First-principles data

- gas-phase reaction ScMe3 → ScMe2 + Me: PBE0-D3(BJ) (remark: not checked against measurements) bond dissociation enthalpy (BDE) at 298 K 272.9 kJ mol⁻¹, entropy of reaction, ΔS_rxn (T = 298 K, P = 1 bar) 123 J/(mol K)
- wurtzite AlN co-doped with Zn (8.33% of cation sites) and Hf (8.33% of cation sites), (0001) film, εxx = εyy = -1%, single SQS cell (Al₄₀Zn₄Hf₄N₄₈): r2SCAN+rVV10 mean Bader charge on Al atoms 2.50 e, mean Bader charge on Zn atoms 1.09 e, mean Bader charge on Hf atoms 2.32 e, mean Bader charge on N atoms -2.37 e
- monoclinic hafnium oxide, v_Hf–Si_Hf, charge -4, C1 symmetry, atom: the defect's Si, with 4 O and 1 Hf as neighbours: r2SCAN meta-GGA Einstein frequency along the stiffest axis (all other atoms fixed) 779 cm-1, ν̃_E (intermediate-stiffness axis, all other atoms fixed) 667 cm-1, Einstein-oscillator wavenumber ν̃_E for one atom vibrating along its axis of smallest force constant in an otherwise rigid lattice 505 cm-1
- Cu₂Al₃ in P3̄m1, Cl substituting for Al in an off-center position, 2d Wyckoff site of Al: r2SCAN + defect scattering theory (remark: not checked against measurements) average residual resistivity per at.% over crystal directions, dilute limit 30.4 μΩ cm per at.%, a-axis residual resistivity per atomic percent in the dilute limit 28.7 μΩ cm per at.%, c-axis residual resistivity per atomic percent in the dilute limit 33.9 μΩ cm per at.%
- InGaZnO₄ in the amorphous state, O atom (bonded to 1 In, 1 Ga and 1 Zn; 2.27 Å from the defect) at interstitial H (charge +1; as a hydroxyl; nearest metals Zn at 2.2 Å, Ga at 2.3 Å, In at 2.4 Å, In at 2.6 Å and Zn at 2.7 Å): LAK on r2SCAN geometries (remark: such values missed their lab check; a learned potential made the glass) C_Q (e²qQ/h) of ¹⁷O 4.21 MHz
- Pd6P in P21/c: optB88-vdW//rev-vdW-DF2 (remark: not checked against measurements; counts from a falsely ferromagnetic state of an element) formation energy from the elements (from solid Pd and black phosphorus) -0.28 eV per atom
- wurtzite AlN in P63mc, B on N's site, charge -2, no free-carrier scattering, 1e20 defects/cm³, averaged over directions: PBEsol (partly with r2SCAN force constants) + T-matrix and Boltzmann transport (remark: the same calculation in r2SCAN missed its lab check on dopants that give free carriers; the defect's scattering is probably a little low; the change in the bonds probably reaches beyond the atoms calculated) lattice contribution to thermal conductivity at 300 K including boundary scattering with Lb = 20 nm 28.8 W/m·K, lattice contribution to thermal conductivity at 300 K including boundary scattering with Lb = 100 nm 62.3 W/m·K, lattice contribution to thermal conductivity at 300 K including boundary scattering with Lb = 1000 nm 107 W/m·K
- thiophene adsorbed on bare Rh(111), coverage 1.01 per nm², reacted: its S on 2 Rh, 1 of its C on 2 Rh, 3 of its C on 1 Rh, rearranged, and in the adsorbate 1 S-C bond opened: vdW-DF2 (remark: the same calculation in r2SCAN+rVV10 missed its lab check; other products may be lower) E_ads for reactive adsorption from the gas phase (negative if exothermic) -1.66 eV
- aqueous cleavage of the Si-N bond of SiF3-NHSiH3 (a cluster model of silicon nitride) by acetic acid, extra explicit waters: 3, etchant: 1 M, mechanism: associative: PBE0-D3(BJ)/SMD//B3LYP-D4 (remark: this method missed its lab check; the change with temperature is unreliable; ωB97M-V's Si-N barriers are far below those from measured etch rates) base-10 logarithm of the per-bond Eyring rate in s⁻¹ at 80 °C and an etchant concentration of 1 mol L⁻¹ 6.5
- outward hopping of H at the Al termination of RuAl(100), subsurface (up to 2.15 Å deep) → surface, most stable site of each, for the weakest-bound H at 9.8 atoms/nm² (7/cell), others still adsorbed: r2SCAN+rVV10 on rescaled rev-vdW-DF2 geometries (remark: not checked against measurements) overall activation energy (no ZPE) 0.22 eV
- gas-phase ionizing electron–NbH₃ collision yielding H + NbH₂⁺ + 2e with the ion in a rearranged structure: r2SCAN-D4//ωB97X-D3(BJ) (remark: not checked against measurements; a structure keeps a stray imaginary mode) thermochemical reaction threshold ΔE(0 K) 9.85 eV
- In₂O₃ in the amorphous state, O atom (bonded to 4 In; 3.98 Å from the defect) at interstitial H (charge -1; as a hydroxyl; nearest metals In at 2.6 Å, In at 2.7 Å, In at 3.0 Å, In at 3.2 Å and In at 3.2 Å): HSE06 on r2SCAN geometries (remark: such values missed their lab check; a learned potential made the glass; it may ionize in a larger cell; metals trap two of the electrons, and in HSE06 such forms are almost never as stable as charge +1; includes a lasting rearrangement of the glass; the sign means little, as η is near 1) C_Q (e²qQ/h) of ¹⁷O 1.36 MHz
- diamond cubic silicon in Fd3̄m, Alᵢ, charge +1, atom: Si with 4 Si at 2.36 to 2.42 Å and 1 Al at 2.48 Å, 2.5 Å from the defect: r2SCAN ΔSCF (remark: such values missed their lab check; one k-point can split like atoms by about 0.3 eV; the frozen core may make Si's shifts 10 to 20% too large) Si 2p core-level binding energy shift from the defect-free crystal 0.67 eV, initial-state component of the silicon 2p XPS chemical shift, referenced to the defect-free host 0.78 eV, final-state term of the Si 2p CLS (referenced to the defect-free bulk) -0.11 eV
- imidazole adsorbed on hydroxylated α-Al2O3(0001), with 15.3 bridging OH per nm², coverage 0.73 per nm², intact: ωB97M-V//r2SCAN+rVV10 (remark: not checked against measurements) E_ads (negative for stable adsorption) -0.71 eV
- methylated a-SiO₂ representing SiOCH, with surface densities of 2.8 nm⁻² for Si-CH₃ and 1.4 nm⁻² for OH, reaction O-H* + HfCp2Cl2 → O-Hf(C5H5)2Cl* + HCl (HfCp2Cl2 = dichlorobis(cyclopentadienyl)hafnium), 1.45 nm² slab cell, gas phase at 10 Pa: transition-state theory on optB88-vdW//r2SCAN+rVV10 (remark: r2SCAN+rVV10 missed its lab check on sticking probabilities; one patch of a glass that a learned potential made; the slab may have a lower form) log10 of the site-normalized net reaction rate in s⁻¹ at 150 °C, with competing channels neglected 2.1, log10 of the site-normalized net reaction rate in s⁻¹ at 250 °C, with competing channels neglected 1.2, log10 of the site-normalized net reaction rate in s⁻¹ at 350 °C, with competing channels neglected 0.6, log10 of the site-normalized net reaction rate in s⁻¹ at 450 °C, with competing channels neglected 0.2
- surface decomposition of SiCl₃N(CH₃)₂* to SiCl₂N(CH₃)₂* + Cl* on the Si termination of NbSi₂(101̄2): RPBE//rev-vdW-DF2 (remark: not checked against measurements) ΔE of reaction with adsorbates at infinite separation -1.10 eV
- an O vacancy in a stack of amorphous Al2O3 between Mo(110) electrodes, 1.1 Å from the electrode's outer plane at interface 1, at a site bonded to 1 Al + 3 Mo, 8.9×10¹³ per cm²: LAK (remark: one site in one model; not checked against measurements) formation energy at the Fermi energy of the electrode, using the O₂ molecule as the chemical potential reference 4.13 eV, O scavenging energy, site to electrode interstitial (negative if favorable) 3.45 eV, ΔE_seg of O from this site to the nearer interface (negative = favourable) -0.26 eV
- amorphous In-Zn oxide (In:Zn = 1:3), Zn atom (neighbours O at 1.89, 1.99 and 2.00 Å; H at 1.71 Å; nearest metal Zn at 2.72 Å; 1.71 Å from the defect) at an O vacancy holding one H (charge -1; as H on metal; the missing O was bonded to 1 In and 3 Zn; nearest metals Zn at 2.0 Å, Zn at 2.1 Å, Zn at 2.4 Å, In at 2.5 Å and Zn at 3.1 Å): LAK on r2SCAN geometries (remark: such values missed their lab check; a learned potential made the glass; it may ionize in a larger cell; metals trap two of the electrons, and in HSE06 such forms are almost never as stable as charge +1; includes a lasting rearrangement of the glass) ⁶⁷Zn quadrupole coupling C_Q (eQV_zz/h) 17.0 MHz, quadrupolar asymmetry parameter ηQ 0.70
- gaseous MoCp(CO)(NO), name: carbonyl(cyclopentadienyl)(nitrosyl)molybdenum: PBE0-D3(BJ)//ωB97X-D3(BJ) electronic energy of the triplet state with respect to the singlet state 0.19 eV
- a free-standing (100) film of 2 cation layers cut from β (C2/m) Ga2O3, indexed on a 12.2 × 3.0 × 5.8 Å cell, bare: HSE06 on r2SCAN+rVV10 geometries (remark: this method missed its lab check; the k-mesh can miss a band edge) IE from the bulk valence band edge (two-face mean) 8.17 eV
- tungsten (W) in Im3̄m, substitutional Cr (W site) at the 1/2⟨111⟩ dislocation of screw character, b = 1/2⟨111⟩, line direction ⟨111⟩, defect spacing of 8.2 Å along the line: GGA-PBEsol (remark: the same calculation in r2SCAN missed its lab check) segregation energy to the dislocation, sign chosen so that positive means attraction 0.18 eV
- a shorted capacitor of wurtzite Al0.67Sc0.33N (0001) between N-ended WN(0001) electrodes, 8 cation planes thick, ordered alloy with zigzag chains of the rarer cation, NiAs-type WN strained to fit the film, abrupt single-domain model, planes counted from the interface that the polarization points away from: r2SCAN+rVV10 (remark: not checked against measurements; an electrode reconstructed) layer-resolved out-of-plane cation–anion polar shift (cation layer 1) 0.46 Å, layer-resolved out-of-plane cation–anion polar shift (cation layer 2) 0.53 Å, layer-resolved out-of-plane cation–anion polar shift (cation layer 3) 0.52 Å, layer-resolved out-of-plane cation–anion polar shift (cation layer 4) 0.52 Å, layer-resolved out-of-plane cation–anion polar shift (cation layer 5) 0.52 Å, layer-resolved out-of-plane cation–anion polar shift (cation layer 6) 0.51 Å
- gas-phase reaction Mo(iPrCp)2H2 + NH3 → Mo(iPrCp)2H(NH2) + H2: r2SCAN-D4//PBE0-D3(BJ) (remark: not checked against measurements) reaction enthalpy ΔHr at T = 298 K 57.7 kJ mol⁻¹
- GaF⁺ formation from gas-phase GaFBr (e⁻ + GaFBr → GaF⁺ + Br + 2e⁻): r2SCAN-D4//ωB97X-D3(BJ) (remark: not checked against measurements) thermochemical reaction threshold ΔE(0 K) 12.07 eV